DFT results

polar Pca2₁ HfO2 containing Ca on 6.25% of cation sites together with compensating O-site vacancies on 3.12% of O sites, (111) film at -2% biaxial strain, one quasi-random Hf30Ca2O62 cell, uniform polarization reversal with the polar and spacer layers swapping roles by PBEsol (remark: not checked against measurements) => switching barrier 65.9 meV per formula unit, energy of the reversed state relative to the start, with the dopants left in place 52.0 meV per formula unit, spontaneous polarization (half the charge switched along c) 50.1 μC/cm²
ferroelectric orthorhombic Hf0.5Zr0.5O2 (space group Pca21) with 3.12% of the anion sites occupied by N and 3.12% by F, stress-free, one quasi-random Hf16Zr16O60N2F2 cell, uniform polarization reversal with the polar and spacer layers swapping roles by r²SCAN+rVV10 (remark: not checked against measurements) => switching barrier 77.5 meV per formula unit, energy of the reversed state relative to the start, with the dopants left in place 48.9 meV per formula unit, spontaneous polarization (half the charge switched along c) 49.8 μC/cm²
ferroelectric orthorhombic HfO2 (space group Pca21) with 3.12% of the anion sites occupied by N and 3.12% by H, stress-free, Hf32O60N2H2 cell, uniform polarization reversal with the polar and spacer layers swapping roles by r²SCAN+rVV10 (remark: not checked against measurements; another path to the same state is lower) => switching barrier 114.8 meV per formula unit
polar Pca2₁ HfO2 containing Er on 6.25% of cation sites together with compensating O-site vacancies on 1.56% of O sites, (001) film at 0% biaxial strain, one quasi-random Hf30Er2O63 cell, lowest unconstrained path found for polarization reversal in 32 formula units by LDA (remark: not checked against measurements; the path passes a structure below both polar states) => switching barrier 33.8 meV per formula unit